Simulation summary

r2SCAN+rVV10 predicts that C10H9N (space group P21/c) has a hole mass (along b) of 3.5 m_e, a hole mass (at 4° from the normal to the ab plane) of 7.3 m_e and a hole mass (at 4° from a) of 30 m_e.
r2SCAN meta-GGA gives 51R-silicon carbide (space group R3m) a hole mass (in the ab plane) of 1.2 m_e and a hole mass (along c) of 3.5 m_e. As measured, SiC (4H, P63mc) has a hole mass of 0.66 m_e (in the basal plane, uppermost valence band, optically detected cyclotron resonance) and a hole mass of 1.75 m_e (along c).
r2SCAN+rVV10 gives Ba2Ag2Se3 (space group C2/m) a hole mass (along b) of 0.32 m_e, a hole mass (at 5° from c) of 1.7 m_e and a hole mass (at 5° from the normal to the bc plane) of 3.2 m_e.
r2SCAN+rVV10 gives C30H16CuN6O2 (space group P-1) a hole mass (at 15° from [101]) of 0.73 m_e, a hole mass (at 14° from [1−10]) of 6.6 m_e and a hole mass (at 16° from [110]) of 11 m_e.
r2SCAN+U+rVV10 predicts that Bi2MnCl8 (space group C2/m) has a hole mass (along b) of 6.7 m_e, a hole mass (at 26° from [101]) of 7.5 m_e and a hole mass (at 24° from [10−1]) of 18 m_e.
r2SCAN+rVV10 predicts that RbLiPbO2 (space group C2/m) has a hole mass (at 9° from [101]) of 0.99 m_e, a hole mass (at 26° from [10−1]) of 3.7 m_e and a hole mass (along b) of 7.1 m_e.
r2SCAN+rVV10 predicts that UAs2O6 (space group C2/m) has a hole mass (at 2° from [10−1]) of 1.0 m_e, a hole mass (along b) of 1.3 m_e and a hole mass (at 21° from the normal to the ab plane) of 3.5 m_e.
r2SCAN+rVV10 gives C12H12O7 (space group P-1) a hole mass (at 2° from a) of 4.3 m_e and a hole mass (at 2° from the normal to the ac plane) of 7.9 m_e.